First-principles data

We ran DFT (r2SCAN) on the Pd2Al(100) surface (#62) (top layer Pd, then Pd and Al) and found that its tensile surface stress averaged over directions is 0.9 N/m.
When the Cr3IrN(111) surface (#221) (top layer half a layer of N, then Cr3Ir) is calculated with DFT (r2SCAN), the tensile surface stress averaged over directions is 0.4 N/m.
When the BiNiTeO6(10-10) surface (#163) (top layer Ni (out of NiTe), then 2 O, 2 O, Te (out of NiTe) and Bi2O4) is calculated with DFT (r2SCAN), the tensile surface stress averaged over directions is 0.4 N/m.
We ran DFT (r2SCAN) on the Mn3B4(001) surface (#71) (top layer Mn, then B) and found that its tensile surface stress averaged over directions is 0.4 N/m.
We ran DFT (r2SCAN) on the La2Pd3ZnSn4(112) surface (#115) (top layer PdSn, then La2PdZnSn2) and found that its tensile surface stress averaged over directions is 1.4 N/m.
When the AgNi(SO4)2(010) surface (#2) (top layer O (out of SO), then S (out of SO) and O) is calculated with DFT (r2SCAN), the tensile surface stress averaged over directions is 0.3 N/m.
When the BiScTeO6(0001) surface (#163) (top layer half a layer of Bi, then 3 O) is calculated with DFT (r2SCAN), the tensile surface stress averaged over directions is -0.1 N/m.
We ran DFT (r2SCAN) on the Ag2RuF8(001) surface (#12) (top layer AgF2, then 2 F) and found that its tensile surface stress averaged over directions is 0.5 N/m.
When the Cu2ZnSiSe2S2(100) surface (#5) (top layer half a layer of Cu, then SeS) is calculated with DFT (r2SCAN), the tensile surface stress averaged over directions is -0.2 N/m.
We ran r2SCAN+rVV10 on the Tl4S3(010) surface (#14) (top layer half a layer of Tl, then S) and found that its tensile surface stress averaged over directions is 0.3 N/m.
We ran DFT (r2SCAN) on the perovskite CaRuO3(001) surface (top layer 2 O, then O) and found that its tensile surface stress averaged over directions is 0.4 N/m.
We ran DFT (r2SCAN) on the Y4In2O(103) surface (#139) (top layer half a layer of Y, then In) and found that its tensile surface stress averaged over directions is 0.0 N/m.
We ran DFT (r2SCAN) on the Hf5Al2C3(01-12) surface (#166) (top layer Al, then Hf, Hf, C and HfC) and found that its tensile surface stress averaged over directions is 1.6 N/m.
We ran DFT (r2SCAN) on the TaRhP(210) surface (#62) (top layer P, then Ta) and found that its tensile surface stress averaged over directions is 2.7 N/m.
We ran r2SCAN+rVV10 on the LaBiIn2Se4(10-1) surface (#10) (top layer half a layer of BiIn, then Se) and found that its tensile surface stress averaged over directions is -0.1 N/m.
We ran DFT (r2SCAN) on the Sc2Mo3Si4(010) surface (#62) (top layer Si, then Sc) and found that its tensile surface stress averaged over directions is 2.7 N/m.
We ran DFT (r2SCAN) on the SmCuS2(102) surface (#14) (top layer Cu, then Sm) (remark: 4f levels left out) and found that its tensile surface stress averaged over directions is 0.3 N/m.
When the La2AgSn2(001) surface (#12) (top layer La, then Sn) is calculated with DFT (r2SCAN), the tensile surface stress averaged over directions is 1.5 N/m.
We ran DFT (r2SCAN) on the Heusler Co2MnGe(111) surface (top layer half a layer of Mn, then Co) and found that its tensile surface stress averaged over directions is 1.3 N/m.
When the Cu2ZnGeSe2S2(100) surface (#42) (top layer half a layer of Cu2S2, then ZnGeSe2) is calculated with DFT (r2SCAN), the tensile surface stress averaged over directions is 0.2 N/m.
We ran r2SCAN+rVV10 on the Ca3In2As4(100) surface (#58) (top layer half a layer of Ca, then In) and found that its tensile surface stress averaged over directions is 0.4 N/m.
We ran DFT (r2SCAN) on the LuFe2Si2(101) surface (#139) (top layer half a layer of Lu, then Fe) and found that its tensile surface stress averaged over directions is -0.1 N/m.
When the ordered Mg0.2Hg0.4Cd0.4Se(1110) surface (#119) (top layer MgHg2Cd2Se5, then MgHg2Cd2Se5) is calculated with r2SCAN+rVV10, the tensile surface stress averaged over directions is 0.3 N/m.
We ran DFT (r2SCAN) on the AuRhS2(01-12) surface (#166) (top layer S, then AuRh) and found that its tensile surface stress averaged over directions is 0.2 N/m.
We ran r2SCAN+U on the Sr3NiInO6(010) surface (#15) (top layer 2 Sr, then 2 O) and found that its tensile surface stress averaged over directions is 1.0 N/m.
When the FeNi3(0001) surface (#194) (top layer FeNi3, then FeNi3) is calculated with DFT (r2SCAN), the tensile surface stress averaged over directions is 2.4 N/m.
We ran DFT (r2SCAN) on the (010) surface of SrCaGe2 (Pmc21) (ending in CaGe over SrGe) and found that its tensile surface stress averaged over directions is 0.1 N/m.
When the 1T-LiTiS2(10-12) surface (top layer S, then LiTi) is calculated with DFT (r2SCAN), the tensile surface stress averaged over directions is 0.9 N/m.
When the ilmenite-type ZnSnO3(0001) surface (#148) (top layer Zn, then 3 O) is calculated with DFT (r2SCAN), the tensile surface stress averaged over directions is -2.0 N/m.
We ran DFT (r2SCAN) on the Ta2Au(100) surface (#136) (top layer Au, then 2 Ta) and found that its tensile surface stress averaged over directions is 1.9 N/m.
When the Mg6Bi2PN(110) surface (#225) (top layer 2 Mg, then Mg2Bi2PN) is calculated with DFT (r2SCAN), the tensile surface stress averaged over directions is 0.4 N/m.
We ran DFT (r2SCAN) on the (150) surface of CeMnSi2 (Cmcm) (ending in Mn over 2 Si) and found that its tensile surface stress averaged over directions is 0.7 N/m.